compound, space group, system, functional, remark, result
monoclinic TaSn2S2Se4, C2/m, "sheet, 1L nanosheet", r2SCAN+D3(BJ), -, avg. NN distance rNN 2.579 angstrom; thickness between the outermost atoms 3.091 angstrom; a-axis length 3.643 angstrom; lattice parameter b 19.90 angstrom
monoclinic BaAs2P, C2/m, -, PBEsol, -, calculated bandgap energy 0.17 eV
HfSn2Se6, P-31m, -, HSE12s, -, calculated bandgap energy 1.00 eV
NiTa2O6, P42/mnm, "Ga substituting for Ni, 1 in 4", PBEsol, -, total magnetic moment per cell 5 Bohr magnetons; maximum spin magnetic moment on a single atom 1.395 Bohr magnetons
monoclinic CdGa2GeO6, C2/c, -, r2SCAN, -, calculated bandgap energy 2.35 eV
RbCrVCl6, -, "(11-20) film, ~9 Å thick, outermost Cl replaced by I", r2SCAN, -, electron affinity 5.42 eV
tetragonal tribarium silicate, I4/mcm, "Si-site Ir, substitution level 1/4", PBEsol, -, total magnetic moment per cell 1 Bohr magnetons; maximum spin magnetic moment on a single atom 0.369 Bohr magnetons
monoclinic TaW3S4Se4, Pm, "W-site Nb (site 3 of 3), substitution level 1/6", r2SCAN+D3(BJ), -, substitutional energy -0.97 eV
LaNiO3, R-3c, "Ca substituting for Ni, 1 in 8", PBEsol+DMFT, -, largest persistent d-electron local moment in the paramagnet 1.565 Bohr magnetons; max. d-shell μ_inst 1.726 Bohr magnetons
orthorhombic Ti5In3, Cmmm, "neutral In self-interstitial, 32-atom cell, In-rich growth conditions", r2SCAN, -, defect formation enthalpy ΔHf 3.45 eV
Rb2SeCl6, Fm-3m, "neutral Rb interstitial, 36-atom cell", HSE06, doubtful, calculated largest spacing between adjacent energy levels near the Fermi level 1.393 eV
monoclinic Sr3MgIn2, P2/m, -, HSE06, -, calculated bandgap energy 0.00 eV
monoclinic Ga8AlInAs2P8, C2, -, HSE06, doubtful: it includes the strain energy of another functional's geometry, mixing energy relative to Ga4AlAsP4 and Ga4InAsP4 in the Imm2 structure -0.513 meV atom⁻¹
Ba2Zn, -, "(110) film, ~12 Å thick, outermost Ba replaced by Hf", HSE12, -, workfunction 3.50 eV
tetragonal Nb3Si2, P4/mbm, "Nb-site Sn (4-fold site), substitution level 1/18", PBEsol, -, density of states within about 0.4 eV of the Fermi energy 0.535 states/eV per atom
tetragonal Pd2MnTe4, I41/amd, "Te-site Se, substitution level 1/16", vdW-DF-cx, doubtful: it includes the strain energy of another functional's geometry, substitutional energy -0.21 eV
hexagonal Zr3In, P63/mmc, "neutral In on the Zr site (site 2 of 2), 32-atom cell, Zr-rich growth conditions", PET-OMat-S (machine-learned potential), -, defect formation enthalpy ΔHf 1.12 eV
cubic Yb4Bi3, I-43d, "neutral vacant Yb site, 28 atoms per supercell", HLE17, -, density of states within about 0.4 eV of the Fermi energy 0.713 states/eV per atom
monoclinic Zr5NO2 (100) surface, C2/c, d_slab = 10.1 Å, HSE06, -, workfunction 3.06 eV
orthorhombic CdHgSSe (100) surface, Pmn21, d_slab = 10.6 Å, LDA, doubtful: it includes the strain energy of another functional's geometry, surface formation energy 0.33 J/m²
rhombohedral Ir2Co5 (11-20) surface, R-3m, d_slab = 6.5 Å, r2SCAN, -, density of states within about 0.2 eV of the Fermi energy 0.973 states/eV per atom; spin polarisation of the electronic states near the Fermi level -47.07 %; maximum spin magnetic moment on a single atom 2.089 Bohr magnetons
cubic palladium silicide, Fm-3m, "Si-site As, substitution level 1/8", HSE06, doubtful: it includes the strain energy of another functional's geometry, substitutional energy 0.97 eV
Y3Sc2In2N7, R3m, "Ti substituting for Y (site 1 of 3), 1 in 9", PBEsol, -, substitutional energy 0.51 eV
tetragonal Mg3Sc2Ru, P4/mmm, "Mg-site Li (next to 12 Mg), substitution level 1/27", SOGGA, doubtful: it includes the strain energy of another functional's geometry, substitutional energy -0.06 eV